Calculated properties

AlGaSiO5 (space group Cmc21)
functional: HSE06
remark: doubtful: it includes the strain energy of another functional's geometry
formation energy referenced to the Cmcm phases of Al₂SiO₅ and Ga₂SiO₅: 4.510 meV/atom